Simulation summary

Ba2GeO4 in I4/mmm, +2% uniaxial strain along [001], other dimensions held by rigid-ion Morse (force field) => energy relative to the unstrained cell 3.349 meV/atom, uniaxial stress, positive in tension 3.522 GPa